{"compound": "PtRh₂Ru", "space_group": "I4̄m2", "method": "r²SCAN", "bulk resistivity × MFP, basal plane [10⁻¹⁶ Ω m²]": 4.307, "product of resistivity and electron mean free path along the c direction [10⁻¹⁶ Ω m²]": 5.414}
{"compound": "rock salt hafnium nitride", "space_group": "Fm3̄m", "system": "+1.6% [111] uniaxial strain, lateral dimensions fixed", "method": "r2SCAN+SOC", "bulk resistivity × MFP, basal plane [10⁻¹⁶ Ω m²]": 6.864, "product of resistivity and electron mean free path along the c direction [10⁻¹⁶ Ω m²]": 6.858, "energy difference ΔE with respect to the unstrained lattice [meV atom⁻¹]": 3.930, "uniaxial stress (+ tensile, − compressive) [GPa]": 6.794}
{"compound": "HfScN", "space_group": "P3m1", "method": "r²SCAN", "bulk resistivity × MFP, basal plane [10⁻¹⁶ Ω m²]": 12.43, "product of resistivity and electron mean free path along the c direction [10⁻¹⁶ Ω m²]": 23.30}
{"compound": "WIr2Si2", "space_group": "P-3m1", "method": "PBEsol", "bulk resistivity × MFP, basal plane [10⁻¹⁶ Ω m²]": 8.845, "product of resistivity and electron mean free path along the c direction [10⁻¹⁶ Ω m²]": 9.303, "ν (Hill average)": 0.375, "longitudinal wave velocity of the polycrystalline aggregate [km/s]": 4.833, "isotropic aggregate VS [km/s]": 2.161, "ΘD (elastic) [K]": 296.5}
{"compound": "AlCuTa", "space_group": "P4/nmm", "method": "PBEsol", "bulk resistivity × MFP, basal plane [10⁻¹⁶ Ω m²]": 9.348, "product of resistivity and electron mean free path along the c direction [10⁻¹⁶ Ω m²]": 23.72, "ν (Hill average)": 0.364}
{"compound": "AlWMo", "space_group": "I4mm", "method": "r²SCAN", "bulk resistivity × MFP, basal plane [10⁻¹⁶ Ω m²]": 11.22, "product of resistivity and electron mean free path along the c direction [10⁻¹⁶ Ω m²]": 6.925}
{"compound": "AuV", "space_group": "P4/mmm", "system": "constrained to the VPt lattice", "method": "PBEsol", "bulk resistivity × MFP, basal plane [10⁻¹⁶ Ω m²]": 4.674, "product of resistivity and electron mean free path along the c direction [10⁻¹⁶ Ω m²]": 9.128}
{"compound": "Co₂YBSi", "space_group": "I4mm", "method": "PBEsol", "bulk resistivity × MFP, basal plane [10⁻¹⁶ Ω m²]": 17.04, "product of resistivity and electron mean free path along the c direction [10⁻¹⁶ Ω m²]": 7.194, "ν (Hill average)": 0.210, "longitudinal wave velocity of the polycrystalline aggregate [km/s]": 6.952, "isotropic aggregate VS [km/s]": 4.212, "ΘD (elastic) [K]": 596.3}
{"compound": "Al₂Rh₃Y", "space_group": "P6/mmm", "method": "PBEsol", "bulk resistivity × MFP, basal plane [10⁻¹⁶ Ω m²]": 26.26, "product of resistivity and electron mean free path along the c direction [10⁻¹⁶ Ω m²]": 5.880, "ν (Hill average)": 0.276, "longitudinal wave velocity of the polycrystalline aggregate [km/s]": 5.968, "isotropic aggregate VS [km/s]": 3.321, "ΘD (elastic) [K]": 432.6}
{"compound": "ScYAs", "space_group": "P4/nmm", "method": "PBEsol", "bulk resistivity × MFP, basal plane [10⁻¹⁶ Ω m²]": 12.71, "ν (Hill average)": 0.221, "longitudinal wave velocity of the polycrystalline aggregate [km/s]": 5.542, "isotropic aggregate VS [km/s]": 3.317, "ΘD (elastic) [K]": 393.0}
{"compound": "Sn₂InSb", "space_group": "R3m", "method": "PBEsol", "bulk resistivity × MFP, basal plane [10⁻¹⁶ Ω m²]": 12.33, "product of resistivity and electron mean free path along the c direction [10⁻¹⁶ Ω m²]": 8.166}
{"compound": "HfPdAl2", "space_group": "P4/mmm", "system": "on the lattice of HfPdGa2", "method": "r²SCAN", "bulk resistivity × MFP, basal plane [10⁻¹⁶ Ω m²]": 12.13, "product of resistivity and electron mean free path along the c direction [10⁻¹⁶ Ω m²]": 11.93}
{"compound": "Y2HfP3", "space_group": "P-3m1", "method": "PBEsol", "bulk resistivity × MFP, basal plane [10⁻¹⁶ Ω m²]": 18.39, "product of resistivity and electron mean free path along the c direction [10⁻¹⁶ Ω m²]": 34.75, "ν (Hill average)": 0.227, "longitudinal wave velocity of the polycrystalline aggregate [km/s]": 5.828, "isotropic aggregate VS [km/s]": 3.462, "ΘD (elastic) [K]": 419.0}
{"compound": "CuRuMo", "space_group": "I4mm", "method": "r²SCAN", "bulk resistivity × MFP, basal plane [10⁻¹⁶ Ω m²]": 9.900, "product of resistivity and electron mean free path along the c direction [10⁻¹⁶ Ω m²]": 13.46}
{"compound": "BaAgCuSi", "space_group": "R3m", "method": "r²SCAN", "bulk resistivity × MFP, basal plane [10⁻¹⁶ Ω m²]": 14.73, "product of resistivity and electron mean free path along the c direction [10⁻¹⁶ Ω m²]": 38.10}
{"compound": "zirconium monoarsenide", "space_group": "R3m", "method": "r²SCAN", "bulk resistivity × MFP, basal plane [10⁻¹⁶ Ω m²]": 46.48, "product of resistivity and electron mean free path along the c direction [10⁻¹⁶ Ω m²]": 87.72, "relative total energy (P63/mmc phase taken as zero) [meV atom⁻¹]": 43.39}
{"compound": "PdTaS₂", "space_group": "P6̄m2", "method": "r²SCAN", "bulk resistivity × MFP, basal plane [10⁻¹⁶ Ω m²]": 16.68, "product of resistivity and electron mean free path along the c direction [10⁻¹⁶ Ω m²]": 19.38}
{"compound": "ordered In₀.₅Ga₀.₅Te", "space_group": "P4/mmm", "method": "PBEsol", "bulk resistivity × MFP, basal plane [10⁻¹⁶ Ω m²]": 13.16, "product of resistivity and electron mean free path along the c direction [10⁻¹⁶ Ω m²]": 12.62}
{"compound": "fluorite-type CoSi2", "space_group": "Fm-3m", "system": "+2% biaxial strain in the (111) plane", "method": "r2SCAN+rVV10", "bulk resistivity × MFP, basal plane [10⁻¹⁶ Ω m²]": 9.616, "product of resistivity and electron mean free path along the c direction [10⁻¹⁶ Ω m²]": 9.252, "energy difference ΔE with respect to the unstrained lattice [meV atom⁻¹]": 11.51, "mean in-plane stress (negative in compression) [GPa]": 7.144}
{"compound": "YNa₂Ba", "space_group": "P4/mmm", "system": "constrained to the BaCa₂Y lattice", "method": "r²SCAN", "bulk resistivity × MFP, basal plane [10⁻¹⁶ Ω m²]": 18.83, "product of resistivity and electron mean free path along the c direction [10⁻¹⁶ Ω m²]": 18.21}
{"compound": "LaBa", "space_group": "P6̄m2", "method": "PBEsol", "bulk resistivity × MFP, basal plane [10⁻¹⁶ Ω m²]": 13.45, "product of resistivity and electron mean free path along the c direction [10⁻¹⁶ Ω m²]": 11.08, "ν (Hill average)": 0.280, "longitudinal wave velocity of the polycrystalline aggregate [km/s]": 2.233, "isotropic aggregate VS [km/s]": 1.234, "ΘD (elastic) [K]": 117.5}
{"compound": "Ga₃ZnBa", "space_group": "I4̄m2", "method": "PBEsol", "bulk resistivity × MFP, basal plane [10⁻¹⁶ Ω m²]": 14.45, "product of resistivity and electron mean free path along the c direction [10⁻¹⁶ Ω m²]": 18.56, "ν (Hill average)": 0.238, "longitudinal wave velocity of the polycrystalline aggregate [km/s]": 3.995, "isotropic aggregate VS [km/s]": 2.341, "ΘD (elastic) [K]": 278.6}
{"compound": "NbRuCu", "space_group": "P63/mmc", "method": "PBEsol", "bulk resistivity × MFP, basal plane [10⁻¹⁶ Ω m²]": 15.52, "product of resistivity and electron mean free path along the c direction [10⁻¹⁶ Ω m²]": 11.36, "ν (Hill average)": 0.367, "longitudinal wave velocity of the polycrystalline aggregate [km/s]": 5.708, "isotropic aggregate VS [km/s]": 2.613, "ΘD (elastic) [K]": 363.4}
{"compound": "MgNiY₂", "space_group": "P4/mmm", "method": "PBEsol", "bulk resistivity × MFP, basal plane [10⁻¹⁶ Ω m²]": 12.86, "product of resistivity and electron mean free path along the c direction [10⁻¹⁶ Ω m²]": 18.37, "ν (Hill average)": 0.290, "longitudinal wave velocity of the polycrystalline aggregate [km/s]": 4.425, "isotropic aggregate VS [km/s]": 2.407, "ΘD (elastic) [K]": 282.3}